DFT results

Calculations on Co<sub>2</sub>YB<sub>2</sub> (No. 139) with LAK (remark: not checked against measurements) yield a Fermi surface area (both spin channels included) of 21.6 Å⁻², an average Fermi velocity of 5.44 ×10⁵ m/s and a N(E<sub>F</sub>) of 0.310 states/(eV atom).
With PBEsol, we obtain for D022 VNi3 (I4/mmm) (remark: not checked against measurements) a Fermi surface area (both spin channels included) of 26.2 Å⁻², an average Fermi velocity of 3.56 ×10⁵ m/s and a N(E<sub>F</sub>) of 0.580 states/(eV atom).